Simulation summary

Ir in Fm-3m, #225, foreign Al atom on the (111) crystal face, Al substituting for a mid-terrace surface Ir atom on unreconstructed vicinal (332), close-packed B-type steps (triangular microfacet), terrace width 12.5 Å, one Al per 8.1 Å of step by PBEsol -> vertical distance above the unrelaxed terrace plane 0.05 Å, nearest Al–Ir separation 2.71 Å